{"formula": "Cs2Np2O7", "sg": "C2/m", "xc": "DFT-r2SCAN", "net magnetization [μ_B/atom]": 0.00}
{"formula": "MnP-type FeP", "xc": "DFT-r2SCAN", "net magnetization [μ_B/atom]": 0.00}
{"formula": "TlAuThTe3", "sg": "Cmcm", "xc": "r2SCAN+rVV10", "net magnetization [μ_B/atom]": 0.00}
{"formula": "BiFeO3", "sg": "C2/c", "xc": "DFT-r2SCAN", "net magnetization [μ_B/atom]": 0.00, "lab value": "BiFeO3 (perovskite): saturation moment per atom = 0.01 μB (in a saturating field, 5 K, weak ferromagnetism of canted antiferromagnet, epitaxial film, SQUID magnetometry)"}
{"formula": "Tl2TeCl6", "sg": "P2_1/c", "xc": "r2SCAN+rVV10", "net magnetization [μ_B/atom]": 0.00}
{"formula": "K2SnS2", "sg": "P2_1/m", "xc": "r2SCAN+rVV10", "net magnetization [μ_B/atom]": 0.00}
{"formula": "VCl2·2H2O", "sg": "C2/m", "xc": "r2SCAN+rVV10", "net magnetization [μ_B/atom]": 0.00}
{"formula": "Mn2P", "sg": "Pnma", "xc": "DFT-r2SCAN", "remark": "the magnetic order is undecided", "net magnetization [μ_B/atom]": 1.70}
{"formula": "Li2MnSn", "sg": "Fm-3m", "xc": "DFT-PBE", "net magnetization [μ_B/atom]": 0.00}
{"formula": "Na2GaBO4", "sg": "Pc", "xc": "DFT-r2SCAN", "net magnetization [μ_B/atom]": 0.00}
{"formula": "ordered K0.5Na0.5TaO3", "sg": "Fm-3m", "xc": "r2SCANh", "net magnetization [μ_B/atom]": 0.00}
{"formula": "CsFe(SeO4)2", "sg": "C2/m", "xc": "r2SCAN+U", "net magnetization [μ_B/atom]": 0.00}
{"formula": "FeSbO3", "sg": "P2/c", "xc": "DFT-r2SCAN", "net magnetization [μ_B/atom]": 0.00}
{"formula": "ZrCoB4", "sg": "Cmmm", "xc": "DFT-r2SCAN", "net magnetization [μ_B/atom]": 0.00}
{"formula": "MgAuCl3", "sg": "Pnma", "xc": "DFT-r2SCAN", "net magnetization [μ_B/atom]": 0.00}
{"formula": "CsRb2Tl2Br5", "sg": "Immm", "xc": "r2SCAN+rVV10", "net magnetization [μ_B/atom]": 0.00}
{"formula": "SrMo6S8", "sg": "R-3", "xc": "DFT-r2SCAN", "net magnetization [μ_B/atom]": 0.12}
{"formula": "antipolar orthorhombic ZrO2", "xc": "DFT-HSE06", "net magnetization [μ_B/atom]": 0.00}
{"formula": "KCuThS3", "sg": "Cmcm", "xc": "DFT-r2SCAN", "net magnetization [μ_B/atom]": 0.00}
{"formula": "CsNaCdTe2", "sg": "Cmme", "xc": "HSEsol", "net magnetization [μ_B/atom]": 0.00}
{"formula": "HfCuSiSb", "sg": "P4/nmm", "xc": "DFT-r2SCAN", "net magnetization [μ_B/atom]": 0.00}
{"formula": "NaFeO3", "sg": "R-3", "xc": "DFT-r2SCAN", "net magnetization [μ_B/atom]": 0.00}
{"formula": "Mg2Ir5ZnB2", "sg": "P4/mbm", "xc": "DFT-PBE", "net magnetization [μ_B/atom]": 0.00}
{"formula": "LuBiF6", "sg": "P-6", "xc": "r2SCAN+rVV10", "net magnetization [μ_B/atom]": 0.00}